- one Ru atom on free-standing monolayer 1T-PtSe2 with one Se vacancy in the upper face: r2SCAN+rVV10 (remark: this method missed its lab check; the top is a crossing of two electronic states) saddle-point energy for passing through, measured from the free-atom limit -2.33 eV, energy relative to bulk Ru at the transition state for passing through 4.35 eV, energy at the through-sheet saddle point with respect to an adatom on the defect-free sheet 0.70 eV
- atomic Br (one atom) on free-standing graphene with a single-ring hexavacancy lined by 6 O atoms in place of its rim carbons: RPBE-D3(0) on r2SCAN+rVV10 geometries (remark: r2SCAN+rVV10 missed the one such barrier measured; partly strain, at r2SCAN+rVV10's lattice constant) E(TS) − E(sheet) − E(free atom) for passage through the sheet 0.67 eV, energy relative to ½ Br2 (at the transition state for passing through) 1.78 eV
- Bi/1H-MoSe₂ monolayer with one upper-face Se monovacancy (one Bi atom, no substrate): RPBE on r2SCAN+rVV10 geometries (remark: the same calculation in r2SCAN+rVV10 missed its lab check; the saddle is unconfirmed) saddle-point energy for passing through, measured from the free-atom limit 4.44 eV, energy at the through-sheet saddle point with respect to an adatom on the defect-free sheet 4.40 eV
- one Fe atom on free-standing monolayer 1H-MoS2 with Nb in place of one Mo: rev-vdW-DF2 on r2SCAN+rVV10 geometries (remark: the same calculation in r2SCAN+rVV10 missed its lab check; the path crosses beside the opening) saddle-point energy for passing through, measured from the free-atom limit -1.01 eV, energy at the through-sheet saddle point with respect to an adatom on the defect-free sheet 1.27 eV
- isolated Ir atom on substrate-free 1H-WSe₂ single layer with two side-by-side through-thickness Se divacancies: rev-vdW-DF2 on r2SCAN+rVV10 geometries (remark: the same calculation in r2SCAN+rVV10 missed its lab check; the top is a crossing of two electronic states) saddle-point energy for passing through, measured from the free-atom limit -6.13 eV, energy at the through-sheet saddle point with respect to an adatom on the defect-free sheet -3.31 eV
- isolated Mo atom on defective free-standing ML GaSe (one V_Se, upper face): HSE06+rVV10 on r2SCAN+rVV10 geometries (remark: the same calculation in r2SCAN+rVV10 missed its lab check; the top is a crossing of two electronic states) saddle-point energy for passing through, measured from the free-atom limit -0.95 eV, energy at the through-sheet saddle point with respect to an adatom on the defect-free sheet -0.26 eV
- one Mo atom on free-standing pristine monolayer 1H-WSe₂, at 2% biaxial tension: RPBE on r2SCAN+rVV10 geometries (remark: the same calculation in r2SCAN+rVV10 missed its lab check; the top is a crossing of two electronic states) saddle-point energy for passing through, measured from the free-atom limit 0.37 eV
- isolated V atom on a suspended pristine GaSe monolayer: r2SCAN+rVV10 (remark: this method missed its lab check; the highest hop lies on one face, not in the crossing) saddle-point energy for passing through, measured from the free-atom limit -1.03 eV, energy relative to bulk V at the transition state for passing through 3.88 eV
- one Y atom on free-standing monolayer 1H-NbS2 with two S vacancies, one in each face and as close as they can be: rev-vdW-DF2 (remark: the same calculation in r2SCAN+rVV10 missed its lab check) saddle-point energy for passing through, measured from the free-atom limit -4.51 eV, energy relative to bulk Y at the transition state for passing through -0.27 eV, energy at the through-sheet saddle point with respect to an adatom on the defect-free sheet 2.69 eV
- single Hf atom on free-standing monolayer 1H-MoS₂ with one S of the top layer substituted by O: r2SCAN+rVV10 (remark: this method missed its lab check) saddle-point energy for passing through, measured from the free-atom limit -1.72 eV, energy relative to bulk Hf at the transition state for passing through 4.97 eV, energy at the through-sheet saddle point with respect to an adatom on the defect-free sheet 1.08 eV
- one Ta atom on free-standing monolayer 1T-PtS2 with two S vacancies, one in each face and as close as they can be: r2SCAN+rVV10 (remark: this method missed its lab check; may not be converged; the empty opening is metastable) saddle-point energy for passing through, measured from the free-atom limit -6.87 eV, energy relative to bulk Ta at the transition state for passing through 1.44 eV
- single Rh atom on freestanding 1T-PtSe₂ monolayer with one Se vacancy in the top Se layer: RPBE on r2SCAN+rVV10 geometries (remark: the same calculation in r2SCAN+rVV10 missed its lab check) saddle-point energy for passing through, measured from the free-atom limit -1.80 eV, energy at the through-sheet saddle point with respect to an adatom on the defect-free sheet 0.69 eV